SevenNet-0 (machine-learned potential) predicts that Li4OCl2 in I4/mmm, tetragonal has a C44 of 17.88 GPa, a polycrystalline Poisson's ratio ν (Hill average) of 0.279, a longitudinal wave velocity of the polycrystalline aggregate of 5.808 km s⁻¹, a transverse elastic wave velocity in the polycrystal of 3.215 km s⁻¹ and a θ_D from the mean sound velocity of 446.7 K.